First-principles data

BaSrMgMoO₆ in F-43m / HSE06 hybrid DFT (remark: doubtful) / harmonic mean of the directional hole effective masses: 1.452 m₀